Computed values

r2SCAN predicts that the scandium germanide ScGe3 (Cmcm) (face: (0 1 0)) has a relative area of the {010} form in the equilibrium morphology of 7 %.